An In atom (bonded to 5 O at 2.06 to 2.33 Å; 2.2 Å from the defect's centre; 1.1 Å into the amorphous In3GaZn2O8 from the interface) at an O vacancy with added 2 H (charge +4; 0.3 Å into the amorphous In3GaZn2O8 from the interface) in a stack of amorphous Al2O3/amorphous In3GaZn2O8 heterostructure was studied in HSE06 ΔSCF (remark: atoms' shifts narrowly missed their lab check; one small model of the interface; includes a wider rearrangement of the stack; the passivant doesn't stay bonded at the defect; a lower structure may be missing), where its change in the same atom's In 3d binding energy on introducing the defect equals 0.50 eV.